DFT results

1. tetragonal NiRu (space group No. 123): DFT (r2SCAN) incompressibility 281 GPa
2. trigonal BiAlTeO$_6$ (space group No. 149): r²SCAN+rVV10 incompressibility 159 GPa
3. monoclinic Bi$_7$Al$_8$Mo(BO$_3$)$_{16}$ (space group No. 5): hybrid DFT (HSE06) theoretical band gap 3.74 eV
4. triclinic CuAl$_8$Si$_7$O$_{28}$ (space group No. 1): DFT (r2SCAN) shear modulus 77 GPa, elastic modulus (E) 194 GPa